Simulation summary

With DFT (r2SCAN), we obtain for ZnPd$_{2}$AuO$_{6}$ [Cmmm, #65] a plasma frequency of 1.82 eV, a rms Fermi velocity of 3.70 ×10⁵ m/s, a resistivity times mean free path of 58.2 ×10⁻¹⁶ Ω m², a lowest plasma frequency of 0.57 eV, a highest plasma frequency of 2.95 eV and a resistivity times mean free path along best axis of 23.1 ×10⁻¹⁶ Ω m².

With DFT (r2SCAN), we obtain for V$_{3}$Co$_{2}$Rh$_{3}$ [Pmmm, #47] a plasma frequency of 3.15 eV, a rms Fermi velocity of 2.74 ×10⁵ m/s, a resistivity times mean free path of 14.7 ×10⁻¹⁶ Ω m², a lowest plasma frequency of 2.54 eV, a highest plasma frequency of 4.06 eV and a resistivity times mean free path along best axis of 9.00 ×10⁻¹⁶ Ω m².

With DFT (r2SCAN), we obtain for Ba$_{2}$Zn$_{6}$Sn$_{3}$ [P$\bar{6}$2m, #189] a plasma frequency of 2.62 eV, a rms Fermi velocity of 5.22 ×10⁵ m/s, a resistivity times mean free path of 38.7 ×10⁻¹⁶ Ω m², a lowest plasma frequency of 1.87 eV, a highest plasma frequency of 3.69 eV and a resistivity times mean free path along best axis of 19.2 ×10⁻¹⁶ Ω m².

Calculations on Ag$_{2}$Au$_{4}$Zn$_{9}$ [P$\bar{3}$m1, #164] with DFT (r2SCAN) yield a plasma frequency of 6.91 eV, a rms Fermi velocity of 12.9 ×10⁵ m/s, a resistivity times mean free path of 13.7 ×10⁻¹⁶ Ω m², a lowest plasma frequency of 4.51 eV, a highest plasma frequency of 7.84 eV and a resistivity times mean free path along best axis of 10.7 ×10⁻¹⁶ Ω m².